## aqueous-phase [Fe(C2O4)(H2O)4], octahedral, quintet, ligand bound by 2 carboxyl O; ligand, in any protonation state: oxalate
B3LYP-D4/C-PCM with no outer waters results
shortest Fe–ligand bond distance among the carboxyl O donors: 2.066 angstrom
longest bond distance between Fe and a carboxyl O of the ligand: 2.137 angstrom
shortest bond distance between iron and an aqua ligand: 2.164 angstrom
max. iron–water bond length r(Fe–O_w): 2.189 angstrom